{"formula": "α-cristobalite SiO₂(101) with 4.9 Q³ silanols/nm²", "case": "surface O atom (bonded to Si, and to Mg of the adsorbate; 0.3 Å below the adsorbate-free surface's top heavy atom) beside the adsorbed product of the step O-Mg(C5H5)* + NH3 → O-Mg(NH2)* + CpH (earlier: MgCp2 binds at O-H and loses Cp as CpH), adsorbate coverage of 0.61 per nm²", "xc": "r2SCAN ΔSCF on r2SCAN+rVV10 geometries", "remark": "its lab check passed, but had no case like this; the product may have lower forms", "O 1s XPS binding energy referred to the vacuum level of the surface before adsorption and calibrated to a single measured peak [eV]": 536.35, "O 1s binding energy shift relative to the substrate peak [eV]": -1.62, "ΔBE_initial(O 1s) vs. substrate peak [eV]": -1.40, "final-state contribution to the O 1s core-level shift relative to the substrate peak [eV]": -0.22}